Simulation summary

compound, system, method, remark, ΔE_uptake of the ligand [eV]
fluorinated (110) face of rutile-phase SnO₂ carrying 9.3 fluorine atoms per square nanometer, "reaction Sn* + F* + CF3COOH(g) → Sn(CF3COO)* + HF(g) at a top Sn atom (originally bonded to 5 O and 1 F), 1.29 nm² surface cell", HSE06-D3(BJ)//r2SCAN+rVV10, not checked against measurements; sensitive to the slab's thickness, 0.08